Computed values

adsorbed Al(CH3)3 on Al/Rh-terminated RhAl(110) by detailed balance with unit sticking on r2SCAN+rVV10//rev-vdW-DF2 (remark: the same calculation in rev-vdW-DF2 missed its lab check on binding energies) → log10 of the desorption rate constant in s⁻¹ at 200 °C 0.7, log10 of the desorption rate constant in s⁻¹ at 300 °C 3.7, log10 of the desorption rate constant in s⁻¹ at 400 °C 5.7
decomposition of surface-bound AlH3Cl to surface-bound AlH3 and chlorine adatom on Cu(111) by optB88-vdW//rev-vdW-DF2 (remark: the same calculation in rev-vdW-DF2 missed its lab check) → reaction barrier measured from the adsorbed reactant 0.59 eV
decomposition of surface-bound BNB to surface-bound BN and boron adatom on Mo(110) by rev-vdW-DF2 (remark: not checked against measurements) → ΔrE for separately adsorbed species 0.09 eV
amorphous phase of In-Ga-Zn-O with 1:1:4 cation stoichiometry, O atom (bonded to 4 Zn at 1.93 to 2.04 Å), non-defective cell, melt-quench realization 2 by HSE06 on r2SCAN geometries (remark: such values missed their lab check; a learned potential made the glass) → ¹⁷O C_Q 1.79 MHz
gas-phase dissociation WF5(OiPr) → WF4(OiPr) + F by r2SCAN-D4//ωB97X-D3(BJ) (remark: not checked against measurements) → bond dissociation energy at 0 K 5.32 eV
uncovered TiN(100) compared with amorphous SiO2 having an OH density of 4.1 nm⁻², initial uptake of HfCl4 after the inhibitor pyridine (100 Pa; a full layer wherever it stays), under 10 Pa of precursor by transition-state theory on optB88-vdW//r2SCAN+rVV10 (no better than guessing on published processes) (remark: r2SCAN+rVV10 missed its lab check on sticking probabilities; first steps on ideal surfaces, not a film's selectivity; one patch of a glass that a learned potential made; the limits are for a further step that takes 1 s or no time; the slab has a lower form; this approach missed its lab check on selectivity; uptake on TiN(100) is rough) → lower-bound estimate of the decadic logarithm of the uptake-rate ratio of TiN(100) to SiO2 at 250 °C -19.8, lower-bound estimate of the decadic logarithm of the uptake-rate ratio of TiN(100) to SiO2 at 350 °C -19.2, log10(r_TiN(100)/r_SiO2) upper bound (250 °C) -18.2, log10(r_TiN(100)/r_SiO2) upper bound (350 °C) -15.8
bare Ir(111) slab, intact adsorbed MeSH, surface concentration Γ = 0.98 nm⁻² by r2SCAN on r2SCAN+rVV10 geometries → work function (WF) of the surface with the adsorbed species 4.53 eV
gas-phase insertion pathway from SiH3CH3 + SiH2 to CH3SiH2SiH3 by transition-state theory with Eckart tunneling on CCSD(T)//ωB97X-D3(BJ) (remark: the same calculation in ωB97M-V missed its lab check on rates; in ωB97M-V at 300 °C it's limited by collisions, so only an upper bound; overstated, as the saddle lies below the reactants; may be far slower at low pressure) → log₁₀[k∞(100 °C)/(cm³ molec⁻¹ s⁻¹)] -9.3, log₁₀[k∞(200 °C)/(cm³ molec⁻¹ s⁻¹)] -9.3, log₁₀[k∞(300 °C)/(cm³ molec⁻¹ s⁻¹)] -9.4, log₁₀[k∞(400 °C)/(cm³ molec⁻¹ s⁻¹)] -9.6
dissociative electron attachment to gas-phase WCl(NH2) yielding Cl⁻ and W(NH2) by PBE0-D3(BJ)//ωB97X-D3(BJ) (remark: not checked against measurements; a ground state's spin is unsure) → 0 K thermochemical limit for the reaction 1.32 eV
AbA-BcB-CbC-stacked 3-layer MoS2, bottom-up stacking notation, uppercase anions by optB86b-vdW (remark: not checked against measurements) → valence-band maximum (VBM) vs. vacuum above the slab -5.587 eV, energy of the conduction band bottom with the top-side vacuum level set to zero -4.486 eV
F⁻ + C2H4⁺ ion-pair channel of gas-phase CH2FCH2 under electron impact, parent molecule: 2-fluoroethyl radical by CCSD(T)//ωB97X-D3(BJ) (remark: not checked against measurements) → 0 K thermochemical limit for the reaction 9.05 eV
amorphous-phase In2O3, O atom (bonded to 4 In; 3.12 Å from the defect) at an O vacancy (charge 0; the missing O was bonded to 3 In; nearest metals In at 1.9 Å, In at 2.4 Å, In at 3.1 Å, In at 3.7 Å and In at 3.8 Å) by r²SCAN (remark: such values missed their lab check; a learned potential made the glass; the structure isn't a minimum in HSE06; it may ionize in a larger cell; includes a lasting rearrangement of the glass) → ¹⁷O C_Q -2.98 MHz, ηQ 0.25
WZ AlN(0001) between Mo-terminated MoN(0001) plates with no voltage across them, thickness = 8 cation planes, misfit strain applied to the NiAs-type MoN electrodes, abrupt interfaces and a single domain assumed by LDA on r2SCAN+rVV10 geometries (remark: the same calculation in r2SCAN+rVV10 missed its lab check; includes any change in the interface's bonding) → n-type SBH difference between polarization states (away from minus toward the electrode) -0.62 eV
aqueous species Ru(C2H3N)(H2O)5³⁺, octahedral, doublet, ligand bound by 1 N; ligand, in any protonation state: acetonitrile by B3LYP-D4/C-PCM with 12 explicit outer waters → dav(Ru–N_ligand) 1.989 Å, mean Ru–O(aqua) distance 2.045 Å, nHB donated to outer-shell waters 10, number of hydrogen bonds donated to the solute by outer-shell water molecules 1
Al(CH3)2F adsorbed on Rh(211) by rev-vdW-DF2 (remark: some starts fell apart, so it may be short-lived) → minimum bond length from adsorbed-species aluminum to surface rhodium 2.43 Å, minimum bond length from adsorbed-species carbon to surface rhodium 2.14 Å, longest Al-C bond length in the adsorbate 2.38 Å, d_Al–F of the adsorbed species 1.67 Å
dissociative electron attachment to gas-phase SeCl(NCO) yielding Cl⁻ and Se(NCO) by ωB97M-V//ωB97X-D3(BJ) (remark: not checked against measurements) → 0 K thermochemical limit for the reaction -1.11 eV
AlMe3 adsorbed on amorphous SiO2 with 4.1 Si-CH3 per nm², undissociated, 0.69 molecules/nm² by HSE06-D3//r2SCAN+rVV10 (remark: not checked against measurements; one small patch, and a learned potential made the glass; counts from the monomer, though the vapour can be largely dimers; at best metastable, as a reacted form is lower in r2SCAN+rVV10) → adsorbate binding energy Eb (more negative = stronger binding) -0.85 eV
substitutional F on the O site in amorphous In-Zn-O (In:Zn = 5:1), at the position of a host O atom formerly bound to In (2.04 Å), In (2.06 Å) and In (2.08 Å) by DD-PBE0 (remark: a learned potential made the glass; not checked against measurements; one site in one model; the ion has left its site, so it's more like an interstitial near a neutral vacancy; a lower form of another sort isn't counted) → Ec − ε(+/-) -0.49 eV
bare (100) surface of MgO, etch step NF3(g) → F (on 1 Mg) + NF2 (on 3 Mg and 1 O) (NF3 breaking its N-F bond), 1.41 nm² surface cell by r2SCAN+rVV10 → ΔZPE‡ (relative to the adsorbed state) -0.06 eV, ΔE_ZPE of the transition state vs. separated reactants -0.03 eV, vibrational zero-point correction to ΔE_ads of the unreacted molecule 0.03 eV, zero-point energy correction to the reaction energy relative to the separated reactants 0.01 eV
amorphous In-Ga-Zn oxide (In:Ga:Zn = 1:2:1), O atom (bonded to 2 In and 2 Ga; 3.11 Å from the defect) at interstitial H (charge -1; as a hydroxyl; nearest metals Ga at 2.5 Å, Ga at 2.6 Å, Ga at 2.6 Å, Ga at 2.6 Å and In at 2.6 Å) by r²SCAN (remark: not checked against measurements; a learned potential made the glass; metals trap two of the electrons, and in HSE06 such forms are almost never as stable as charge +1; without the cell's charged background, about 0.2 eV higher per unit of positive charge; with the core hole its sign may differ) → initial-state ΔBE(O 1s) vs. the O mean in the defect-free film 0.04 eV, change in the atom's initial-state O 1s binding energy on introducing the defect -0.56 eV
tungsten disilicide [No. 139], randomly distributed Si_W substitutional defects, 5.8 defects per 100 lattice sites, i.e. 17% of the W sublattice by GGA-PBEsol → minimum W–W nearest-neighbor distance 3.10 Å, d_min(W–Si) 2.51 Å, minimum Si–Si nearest-neighbor distance 2.35 Å
polar orthorhombic (space group No. 29) HfO2 co-substituted with La (3.12% of cation sites) and Al (3.12% of cation sites) plus compensating O-site vacancies (1.56% of O sites), zero external stress, random alloy modelled by one Hf30LaAlO63 SQS by r2SCAN+rVV10 → mean Born effective charge on La atoms 4.24 e, mean Born effective charge on Hf atoms 5.17 e, mean Born effective charge on Al atoms 3.37 e, mean Born effective charge on O atoms -2.58 e
solution-phase reaction H2O + Si(OH)3(OSiF3) → SiF3(OH) + Si(OH)4 (solvent: water), undissociated solutes at 1 mol L⁻¹ in pure water, no explicit solvent molecules by DLPNO-CCSD(T)/CBS//B3LYP-D4 plus ωB97M-V/SMD solvation (remark: checked against only a few measurements) → ΔG of reaction (25 °C) 1.4 kJ mol⁻¹
CuAu-ordered GaAlAs2 [P-4m2], Ru on Al's site, an ordered alloy by r²SCAN (remark: the spin is unsure) → N_unpaired (q = +1) 0.0, N_unpaired (q = 0) 1, N_unpaired (q = -2) 3, Ru local moment for q = 0 (PAW sphere) 0.56 Bohr magnetons, Ru local moment for q = -2 (PAW sphere) 1.70 Bohr magnetons